## hydrogen interstitial in a-InGaZnO₄, 168-atom model no. 4
DD-PBE0 results
remark: a learned potential made the glass; not checked against measurements
depth of the (+1/-1) level below the conduction band edge with each charge state at its most stable site and only the hydride counted at -1: -0.50 eV
(+1/-1) charge transition level below the conduction band minimum, between the most stable site of each charge state: -0.24 eV